* clean (100) surface of TiN, reaction [CH3O3S]* + Mo(CO)6 → [CH3O3S]Mo(CO)5* + CO at a full inhibitor layer of methanesulfonic acid (bound by MeSO3H → CH3SO3* + ½ H2; 5.6 per nm²), 1.78 nm² periodic slab, gas held at 10 Pa: transition-state theory on r²SCAN+rVV10 (remark: not checked against measurements; with estimated vibrations) log10 of net reaction events per site per second at 150 °C, disregarding competing reactions -15.4, log10 of net reaction events per site per second at 250 °C, disregarding competing reactions -12.9, log10 of net reaction events per site per second at 350 °C, disregarding competing reactions -11.1